Computed values

| crystal | space group | method | result |
|---|---|---|---|
| La2BiNiO6 | P21/c | r²SCAN+U | ħω_p 0.45 eV; root-mean-square Fermi velocity 1.24 ×10⁵ m/s; bulk resistivity × electron mean free path 318 ×10⁻¹⁶ Ω m²; lowest plasma frequency ωp 0.37 eV; maximum plasma energy ħω_p 0.57 eV; ρλ product along the best axis 217 ×10⁻¹⁶ Ω m² |
| MoMnSb | F-43m | r2SCAN | ħω_p 2.10 eV; root-mean-square Fermi velocity 3.93 ×10⁵ m/s; bulk resistivity × electron mean free path 45.9 ×10⁻¹⁶ Ω m² |
| CuAu₆Ga | I4/mmm | r2SCAN | ħω_p 7.44 eV; root-mean-square Fermi velocity 11.6 ×10⁵ m/s; bulk resistivity × electron mean free path 10.7 ×10⁻¹⁶ Ω m²; lowest plasma frequency ωp 6.50 eV; maximum plasma energy ħω_p 7.87 eV; ρλ product along the best axis 9.51 ×10⁻¹⁶ Ω m² |
| ZrNiIn₂ | Cmcm | r2SCAN | ħω_p 2.69 eV; root-mean-square Fermi velocity 3.58 ×10⁵ m/s; bulk resistivity × electron mean free path 27.4 ×10⁻¹⁶ Ω m²; lowest plasma frequency ωp 2.28 eV; maximum plasma energy ħω_p 3.10 eV; ρλ product along the best axis 22.7 ×10⁻¹⁶ Ω m² |
| Sc₃ZrC₂S₂ | P3m1 | r2SCAN | ħω_p 3.08 eV; root-mean-square Fermi velocity 4.49 ×10⁵ m/s; bulk resistivity × electron mean free path 24.5 ×10⁻¹⁶ Ω m²; lowest plasma frequency ωp 0.84 eV; maximum plasma energy ħω_p 3.72 eV; ρλ product along the best axis 17.1 ×10⁻¹⁶ Ω m² |
| Zr2Se2S | C2/c | r2SCAN | ħω_p 3.18 eV; root-mean-square Fermi velocity 4.15 ×10⁵ m/s; bulk resistivity × electron mean free path 21.7 ×10⁻¹⁶ Ω m²; lowest plasma frequency ωp 2.39 eV; maximum plasma energy ħω_p 4.05 eV; ρλ product along the best axis 14.8 ×10⁻¹⁶ Ω m² |
| BaIr2GeP | I4mm | r2SCAN | ħω_p 3.64 eV; root-mean-square Fermi velocity 5.28 ×10⁵ m/s; bulk resistivity × electron mean free path 21.4 ×10⁻¹⁶ Ω m²; lowest plasma frequency ωp 2.80 eV; maximum plasma energy ħω_p 4.00 eV; ρλ product along the best axis 18.2 ×10⁻¹⁶ Ω m² |
| ScMn₃Ge₂ | P6₃/mmc | r2SCAN | ħω_p 3.10 eV; root-mean-square Fermi velocity 3.25 ×10⁵ m/s; bulk resistivity × electron mean free path 18.3 ×10⁻¹⁶ Ω m²; lowest plasma frequency ωp 2.86 eV; maximum plasma energy ħω_p 3.54 eV; ρλ product along the best axis 15.7 ×10⁻¹⁶ Ω m² |
| MgIrGa₅ | P4/mmm | r2SCAN | ħω_p 5.05 eV; root-mean-square Fermi velocity 7.92 ×10⁵ m/s; bulk resistivity × electron mean free path 16.8 ×10⁻¹⁶ Ω m²; lowest plasma frequency ωp 4.41 eV; maximum plasma energy ħω_p 5.34 eV; ρλ product along the best axis 15.7 ×10⁻¹⁶ Ω m² |
| Rh₅SnB₂ | Immm | r2SCAN | ħω_p 3.79 eV; root-mean-square Fermi velocity 3.67 ×10⁵ m/s; bulk resistivity × electron mean free path 13.3 ×10⁻¹⁶ Ω m²; lowest plasma frequency ωp 3.61 eV; maximum plasma energy ħω_p 3.98 eV; ρλ product along the best axis 12.6 ×10⁻¹⁶ Ω m² |
| LuZn2 | Imma | r2SCAN | ħω_p 4.78 eV; root-mean-square Fermi velocity 6.12 ×10⁵ m/s; bulk resistivity × electron mean free path 13.9 ×10⁻¹⁶ Ω m²; lowest plasma frequency ωp 4.13 eV; maximum plasma energy ħω_p 5.46 eV; ρλ product along the best axis 11.8 ×10⁻¹⁶ Ω m² |
| La₂MnC₄ | Ibam | r2SCAN | ħω_p 1.68 eV; root-mean-square Fermi velocity 2.06 ×10⁵ m/s; bulk resistivity × electron mean free path 38.3 ×10⁻¹⁶ Ω m²; lowest plasma frequency ωp 1.45 eV; maximum plasma energy ħω_p 2.05 eV; ρλ product along the best axis 27.4 ×10⁻¹⁶ Ω m² |
| Cr3NiSb4 | P-3m1 | r2SCAN | ħω_p 3.31 eV; root-mean-square Fermi velocity 5.87 ×10⁵ m/s; bulk resistivity × electron mean free path 28.5 ×10⁻¹⁶ Ω m²; lowest plasma frequency ωp 2.58 eV; maximum plasma energy ħω_p 3.61 eV; ρλ product along the best axis 23.9 ×10⁻¹⁶ Ω m² |
| Ba₂Ag₃AuBi₄ | P-4m2 | r²SCAN+rVV10 | ħω_p 3.98 eV; root-mean-square Fermi velocity 7.07 ×10⁵ m/s; bulk resistivity × electron mean free path 24.0 ×10⁻¹⁶ Ω m²; lowest plasma frequency ωp 1.71 eV; maximum plasma energy ħω_p 4.72 eV; ρλ product along the best axis 17.5 ×10⁻¹⁶ Ω m² |
| CaRuIrSi₂ | I-4m2 | r2SCAN | ħω_p 3.95 eV; root-mean-square Fermi velocity 4.44 ×10⁵ m/s; bulk resistivity × electron mean free path 15.2 ×10⁻¹⁶ Ω m²; lowest plasma frequency ωp 3.69 eV; maximum plasma energy ħω_p 4.42 eV; ρλ product along the best axis 11.7 ×10⁻¹⁶ Ω m² |
| VFe₆Al₅ | C2/m | r2SCAN | ħω_p 1.81 eV; root-mean-square Fermi velocity 1.98 ×10⁵ m/s; bulk resistivity × electron mean free path 32.4 ×10⁻¹⁶ Ω m²; lowest plasma frequency ωp 1.25 eV; maximum plasma energy ħω_p 2.52 eV; ρλ product along the best axis 18.6 ×10⁻¹⁶ Ω m² |
| IrGaAl | Pnma | r2SCAN | ħω_p 4.64 eV; root-mean-square Fermi velocity 8.68 ×10⁵ m/s; bulk resistivity × electron mean free path 20.0 ×10⁻¹⁶ Ω m²; lowest plasma frequency ωp 2.85 eV; maximum plasma energy ħω_p 6.73 eV; ρλ product along the best axis 9.62 ×10⁻¹⁶ Ω m² |
| LaMg₂Zn | Cmcm | r2SCAN | ħω_p 3.40 eV; root-mean-square Fermi velocity 3.93 ×10⁵ m/s; bulk resistivity × electron mean free path 18.1 ×10⁻¹⁶ Ω m²; lowest plasma frequency ωp 2.85 eV; maximum plasma energy ħω_p 3.84 eV; ρλ product along the best axis 15.0 ×10⁻¹⁶ Ω m² |
| Y₂RuSn₂ | Ibam | r2SCAN | ħω_p 2.47 eV; root-mean-square Fermi velocity 3.48 ×10⁵ m/s; bulk resistivity × electron mean free path 30.2 ×10⁻¹⁶ Ω m²; lowest plasma frequency ωp 1.99 eV; maximum plasma energy ħω_p 2.75 eV; ρλ product along the best axis 25.6 ×10⁻¹⁶ Ω m² |
| Pt₅P₂ | C2/c | r2SCAN | ħω_p 3.54 eV; root-mean-square Fermi velocity 4.35 ×10⁵ m/s; bulk resistivity × electron mean free path 18.1 ×10⁻¹⁶ Ω m²; lowest plasma frequency ωp 3.06 eV; maximum plasma energy ħω_p 3.93 eV; ρλ product along the best axis 14.8 ×10⁻¹⁶ Ω m² |
| La₂Co₂SiC | Immm | r2SCAN | ħω_p 2.02 eV; root-mean-square Fermi velocity 2.33 ×10⁵ m/s; bulk resistivity × electron mean free path 32.2 ×10⁻¹⁶ Ω m²; lowest plasma frequency ωp 1.29 eV; maximum plasma energy ħω_p 2.83 eV; ρλ product along the best axis 18.3 ×10⁻¹⁶ Ω m² |
| Ta₄Ir₅Al | Pmmm | r2SCAN | ħω_p 5.84 eV; root-mean-square Fermi velocity 5.61 ×10⁵ m/s; bulk resistivity × electron mean free path 8.92 ×10⁻¹⁶ Ω m²; lowest plasma frequency ωp 3.25 eV; maximum plasma energy ħω_p 7.18 eV; ρλ product along the best axis 5.82 ×10⁻¹⁶ Ω m² |
| Ba₅Au | Cm | r2SCAN | ħω_p 0.82 eV; root-mean-square Fermi velocity 1.84 ×10⁵ m/s; bulk resistivity × electron mean free path 149 ×10⁻¹⁶ Ω m²; lowest plasma frequency ωp 0.57 eV; maximum plasma energy ħω_p 1.00 eV; ρλ product along the best axis 113 ×10⁻¹⁶ Ω m² |
| K₄ThPu₃Se₈ | R-3m | r²SCAN+rVV10 | ħω_p 0.32 eV; root-mean-square Fermi velocity 0.40 ×10⁵ m/s; bulk resistivity × electron mean free path 236 ×10⁻¹⁶ Ω m²; lowest plasma frequency ωp 0.12 eV; maximum plasma energy ħω_p 0.38 eV; ρλ product along the best axis 168 ×10⁻¹⁶ Ω m² |
| AgGa₆Al₅ | C2/m | r2SCAN | ħω_p 8.00 eV; root-mean-square Fermi velocity 11.4 ×10⁵ m/s; bulk resistivity × electron mean free path 9.31 ×10⁻¹⁶ Ω m²; lowest plasma frequency ωp 6.44 eV; maximum plasma energy ħω_p 8.99 eV; ρλ product along the best axis 7.69 ×10⁻¹⁶ Ω m² |
| Y₂BiSb | R-3m | r²SCAN+rVV10 | ħω_p 2.22 eV; root-mean-square Fermi velocity 7.04 ×10⁵ m/s; bulk resistivity × electron mean free path 71.6 ×10⁻¹⁶ Ω m²; lowest plasma frequency ωp 2.21 eV; maximum plasma energy ħω_p 2.22 eV; ρλ product along the best axis 71.5 ×10⁻¹⁶ Ω m² |
| CaZrTiIr₂ | I-4m2 | r2SCAN | ħω_p 3.52 eV; root-mean-square Fermi velocity 3.64 ×10⁵ m/s; bulk resistivity × electron mean free path 16.1 ×10⁻¹⁶ Ω m²; lowest plasma frequency ωp 3.12 eV; maximum plasma energy ħω_p 4.20 eV; ρλ product along the best axis 12.1 ×10⁻¹⁶ Ω m² |
| TlAgHgCl₅ | C2/c | r²SCAN+rVV10 | ħω_p 0.45 eV; root-mean-square Fermi velocity 1.51 ×10⁵ m/s; bulk resistivity × electron mean free path 403 ×10⁻¹⁶ Ω m²; lowest plasma frequency ωp 0.18 eV; maximum plasma energy ħω_p 0.60 eV; ρλ product along the best axis 245 ×10⁻¹⁶ Ω m² |
| Hf₃FeZn₂ | Cmmm | r2SCAN | ħω_p 2.76 eV; root-mean-square Fermi velocity 3.05 ×10⁵ m/s; bulk resistivity × electron mean free path 21.5 ×10⁻¹⁶ Ω m²; lowest plasma frequency ωp 2.33 eV; maximum plasma energy ħω_p 3.02 eV; ρλ product along the best axis 19.2 ×10⁻¹⁶ Ω m² |
| Ca3Ga2Si4 | C2/m | r2SCAN | ħω_p 4.22 eV; root-mean-square Fermi velocity 6.44 ×10⁵ m/s; bulk resistivity × electron mean free path 19.1 ×10⁻¹⁶ Ω m²; lowest plasma frequency ωp 2.63 eV; maximum plasma energy ħω_p 5.29 eV; ρλ product along the best axis 12.8 ×10⁻¹⁶ Ω m² |
| CaNi₅Si₃ | Cmcm | r2SCAN | ħω_p 3.15 eV; root-mean-square Fermi velocity 3.47 ×10⁵ m/s; bulk resistivity × electron mean free path 18.5 ×10⁻¹⁶ Ω m²; lowest plasma frequency ωp 2.72 eV; maximum plasma energy ħω_p 3.61 eV; ρλ product along the best axis 14.5 ×10⁻¹⁶ Ω m² |
| Cr₅SnS₈ | Cm | r2SCAN | ħω_p 1.32 eV; root-mean-square Fermi velocity 2.80 ×10⁵ m/s; bulk resistivity × electron mean free path 91.3 ×10⁻¹⁶ Ω m²; lowest plasma frequency ωp 0.15 eV; maximum plasma energy ħω_p 2.20 eV; ρλ product along the best axis 33.9 ×10⁻¹⁶ Ω m² |